DFT results

[r2SCAN+U+rVV10] Cu2PuCl6 (space group P21/c): other spins edge below the valence band top = 0.20 eV, other spins edge above the conduction band bottom = 1.20 eV
[r2SCAN+rVV10] monoclinic YCe2K3S6 (space group No. 12): other spins edge below the valence band top = 2.06 eV, other spins edge above the conduction band bottom = 0.12 eV
[r2SCAN+U] monoclinic vanadium ferrite (space group No. 12): other spins edge below the valence band top = 0.31 eV, other spins edge above the conduction band bottom = 0.98 eV
[r2SCAN] monoclinic EuRbTe2O8 (space group No. 15): other spins edge below the valence band top = 0.30 eV, other spins edge above the conduction band bottom = 2.09 eV